Calculated properties

| Crystal | Symmetry | Functional | Result |
|---|---|---|---|
| trigonal Bi$_2$K$_3$PS$_6$ | No. 164 | PBE | crystal density 4.056 g/cc; mean nearest-neighbour distance 2.874 angstrom; unit cell dimension a 4.023 angstrom; cell parameter along the c axis 22.16 angstrom; average distance from the K site to its 6 nearest neighbors 3.192 angstrom |
| orthorhombic ZrGeH$_3$ | No. 63 | PET-OMat-S (machine-learned potential) | wavenumber of the lowest-lying optical phonon at the Brillouin zone centre (negative if imaginary) -193.7 cm⁻¹ |